Compound	Space group	Case	Functional	Remark	Volume [Å³ per atom]
CoRu3Hf4	Pmmm	-	DFT (LDA)	doubtful	15.7
W3Pt	Pm-3n	-	hybrid DFT (HSE06)	-	15.6
KRbH2I4	I422	I422 order with 100% unlike pairs	hybrid DFT (HSE06)	-	37.9
MnTi4Se8	R-3m	-	DFT (r2SCAN)	doubtful	22.1
YMg2AsO6	R3	R3 order with 23% unlike pairs	mBEEF	-	10.7
Ni2Ir2Ge3Si	Pm	+3% biaxial strain in the (010) plane	DFT (r2SCAN)	-	14.6
SnPb7Se8	Fm-3m	+0.5% biaxial strain in the (001) plane	DFT (PBEsol)	-	28.4
InHg2AgSe2S2	Cm	-	DFT (PBEsol)	-	26.3
Zn2HgSnS4	I-42m	-2% biaxial strain in the (001) plane	DFT (PBEsol)	-	23.3
SnPb3Se4	C2/m	at 2 GPa	GFN1-xTB (tight binding)	-	24.5
Sc6Ru3Rh2	Immm	-	DFT (PBEsol)	-	17.3
Cu2RhIrMo4	P4/mmm	-4.5% biaxial strain in the (001) plane	DFT (PBEsol)	-	13.2